* thermal ALD of Mo on Mo(110) from Mo((CH3)3CN)2(N(CH3)2)2, then O3, then H2, doses: 10 Pa for 2 s then 100 Pa for 10 s then 100 Pa for 10 s, with 5 s purges: a mean-field microkinetic model on optB88-vdW//rev-vdW-DF2 (worse than guessing on published processes) (remark: this model missed its lab check; the model has no sink for the precursor's carbon, so any that stays limits growth; saturation is unsure, as dense layers rebuild the surface; no growth of Mo; that may be false, as this functional puts deposition too far uphill) net Mo atom uptake per ALD cycle at 400 °C 0.085 atoms/nm²